monoclinic ZnHgMgTe3 [Cm], lattice fixed to that of CdHgZnTe3; HSE06@PBE; theoretical minimum vertical band gap: 1.508 eV
rhombohedral dititanium trioxide (Ti2O3) [R-3m]; GW (G0W0@PBE); theoretical minimum vertical band gap: 2.426 eV
GeO [P4/nmm]; hybrid DFT (HSE06); theoretical minimum vertical band gap: 2.717 eV
zirconium disulphide (ZrS2), isolated sheet, uniaxial strain of +4% parallel to the shortest primitive vector; DFT (r2SCAN); theoretical minimum vertical band gap: 1.783 eV
tetragonal VTaO5 [I4mm], lattice fixed to that of TaNbO5; revPBE (remark: doubtful: the gap is so narrow that the bands may be crossed or inverted); theoretical minimum vertical band gap: 0.107 eV
TiPtSn [F-43m], on the lattice of TiPtGe; PBE0; theoretical minimum vertical band gap: 3.176 eV
tetragonal SnTi2Sr3O9 [P4/mmm], -2.4% axial strain in the [001] direction; DFT-PBE; theoretical minimum vertical band gap: 2.296 eV
lead monoselenide (PbSe), isolated sheet, +1% in-plane uniaxial strain perpendicular to the shortest lattice vector; rVV10; theoretical minimum vertical band gap: 1.200 eV